Calculated properties

Task: estimate the PBE+D3(BJ) result for tantalum disulfide (TaS₂) in #166.
Answer: lattice constant a 3.328 Å, c lattice constant 35.20 Å, calculated density 7.229 g/cm^3, mean distance to the closest neighbouring atom 2.466 Å and average layer spacing d_avg 5.867 Å
In the lab, it shows a = 3.32 Å (γ, C19 type, X-ray diffraction). In the lab, TaS2 (hexagonal) shows a density of 6.86 g/cm³ (298 K).

Q: What does PET-OMat-S (machine-learned potential) give for orthorhombic nickel germanide(001) (8.5 Å film)?
A: The E_surf is 1.2 J/m².

Q: What does vdW-DF-cx give for a 2D sheet of ordered AlTe₀.₅Se₀.₅ in #160 (3 layers) (remark: doubtful)?
A: The valence band maximum below the vacuum level is 5.1 eV.

Q: What does DFT (PBEsol) give for MnP-type ruthenium monophosphide(100) (8.2 Å film)?
A: The work function is 5.0 eV.

Task: estimate the DFT (PBE) result for InAlPSb(112̄0) in #160 (8.5 Å film) (remark: doubtful: it includes the strain energy of another functional's geometry).
Answer: E_surf 0.5 J/m²

Task: estimate the DFT (PBE) result for a Mn dopant on a Ni site in yttrium nickel borocarbide (YNi₂B₂C) in #139 (25% Mn).
Answer: lattice constant a 3.543 Å, c lattice constant 10.57 Å, doped-site bond distance d_avg, averaged over the 4 nearest neighbours 2.080 Å and relative variation of the volume per atom 1.478 %

Task: estimate the WC result for NiCr₂Te₄ in #12.
Answer: magnetic moment 0.8 Bohr magnetons per atom

Q: What does DFT (PBEsol) give for a 2D sheet of silicon disulfide (SiS₂)?
A: The E_vac − E_CBM is 3.2 eV.